Computed values

Crystal & Space group & System & Theory & Unit-cell parameter a [Å] & Unit-cell parameter c [Å] & avg. dopant–NN distance (4 neighbors) [Å] & Change in average atomic volume [%] \\
\hline
Sc2VIr5B2 & P4/mbm & Mn substituting for Ir (4-fold site), 1 in 20 & r2SCAN meta-GGA & 9.400 & 3.009 & 2.143 & -1.196 \\